Within DFT (r2SCAN), neutral Ir_W in Co1 Ir1 W6 (space group Pm3̄, #200) (32-atom cell, from the pure elements) is found to have a defect formation energy of -0.38 eV.